Within HSE06 hybrid DFT, Cu_Au in cubic Au12Ge in Im-3 (1/24 substitution) is found to have an energy of substitution of -0.12 eV.
Within HSE06 hybrid DFT, Cl_S in trigonal Pd2AgS3 in P-3m1 (1/18 substitution) (remark: doubtful: it includes the strain energy of another functional's geometry) is found to have an energy of substitution of -0.24 eV.
Within HSE06 hybrid DFT, Tl substituting for In (site 1 of 2) in Cu2ZnIn2S5 in P1 (1 in 8) is found to have an energy of substitution of 1.34 eV.
Within BEEF-vdW, Ge_Al in tetragonal Co3PtAl4 in P4/mmm (1/16 substitution) (remark: doubtful: it includes the strain energy of another functional's geometry) is found to have an energy of substitution of 1.36 eV.
Pb_In in trigonal SrPtIn in P31m (1/9 substitution) was studied in r²SCAN+SOC (remark: doubtful: it includes the strain energy of another functional's geometry), where its energy of substitution equals 0.24 eV.
Sb_S (site 1 of 2) in a sheet of TiS2I2 (1/12 substitution) was studied in optPBE-vdW (remark: doubtful: it includes the strain energy of another functional's geometry), where its energy of substitution equals 1.56 eV.
Within DFT (PBEsol), As_Cu in chalcopyrite CuAlSe2 (1/10 substitution) is found to have an energy of substitution of 2.28 eV.
Sb substituting for Se in PbSe2 in I4/mcm (1 in 16) was studied in HSE06 hybrid DFT (remark: doubtful: it includes the strain energy of another functional's geometry), where its energy of substitution equals 1.11 eV.
Hg_Au in hexagonal Ti3Ni2Au3 in P-62m (1/9 substitution) was studied in MACE-MPA-0 (machine-learned potential), where its energy of substitution equals 0.68 eV.
S_Se in hexagonal Zr5Sb3Se in P6_3/mcm (1/4 substitution) was studied in r2SCAN meta-GGA, where its energy of substitution equals -1.02 eV.
Within HSE06 hybrid DFT, S substituting for O (next to 1 Nb) in Li2TaNbO6 in Pmm2 (1 in 18) (remark: doubtful: it includes the strain energy of another functional's geometry) is found to have an energy of substitution of 3.46 eV.
Within r²SCAN+SOC, Re_Mo in rhombohedral MoNi2Si3 in R3m (1/4 substitution) is found to have an energy of substitution of 0.65 eV.